First-principles data

[HISS] an O vacancy near the interface of SiO2 on the polar faces of 4H-SiC, 3.8 Å into the amorphous SiO2 from interface 2, the C face, (000-1), of 4H-SiC against SiO2, at a site bonded to 2 Si (remark: one site in one model; a metastable level in HSE06; the same calculation in HSE06 missed its lab check): thermodynamic charge-state transition energy (+2/+1) measured from the valence band top of 4H-SiC = 2.40 eV, thermodynamic charge-state transition energy (+1/0) measured from the valence band top of 4H-SiC = 1.30 eV
[HSE06] C dangling bond back-bonded to three Si atoms near the Al2O3/4H-SiC(0001) interface, in the 4H-SiC, 1.0 Å away from interface 2 with Al2O3, C face (000-1) (remark: one site in one model; one charge is only metastable; this method failed its lab check): thermodynamic charge-state transition energy (+1/0) measured from the valence band top of 4H-SiC = -0.20 eV, (+1/0) level below E_C of 4H-SiC = 3.33 eV, (+1/0) charge transition level above the a-Al2O3 VBM = 2.27 eV, E_C − E_t (+1/0, a-Al2O3) = 3.17 eV